| crystal | system | method | remark | IR band intensity per simulation cell (sum over both field directions parallel to the surface) [km/mol] |
|---|---|---|---|---|
| hydroxylated α-cristobalite SiO2(101) (single silanols, 4.9 OH/nm²) | band of the bend of CH bonded to two O (the lower in wavenumber of 2 such; one mode per cell) at the reacting site after the step O-HfCl3* + HCOOH → O-HfCl2(O2CH)* + HCl (earlier: HfCl4 binds at O-H and loses Cl as HCl), 1.6 nm² cell | PBEsol | not checked against measurements; another conformer than in r2SCAN+rVV10; the product may have lower forms; rough, from few k-points | 6.7 |